C on Si's site near the interface of nitrided SiO2 on the polar faces of 4H-SiC, 1.1 Å into the 4H-SiC from interface 2, the C face, (000-1), of 4H-SiC against nitrided SiO2, at a site bonded to 2 C + 2 N by r²SCAN (remark: one site in one model; includes a wider rearrangement of the stack; its rebonding leaves an atom further out short of a bond; the same calculation in HSE06 missed its lab check) → spacing of the (q/q−1) and (q+1/q) charge transition levels, U_eff = ε(q/q−1) − ε(q+1/q), at q = 0 0.44 eV
O interstitial near the amorphous HfO2/monolayer MoS2 interface, 0.4 Å into the monolayer MoS2 from interface 1, bonded to 3 Hf at charge +1, bonded to 3 Hf at charge -2 by HSE06+D3(BJ) (remark: one site in one model; includes a wider rearrangement of the stack; the defect moves or rebonds away from this site; not converged with the cell's size; its depth differs with its charge; this method missed its lab check) → spacing of the (q/q−1) and (q+1/q) charge transition levels, U_eff = ε(q/q−1) − ε(q+1/q), at q = 0 3.56 eV, spacing of the (q/q−1) and (q+1/q) charge transition levels, U_eff = ε(q/q−1) − ε(q+1/q), at q = -1 -2.29 eV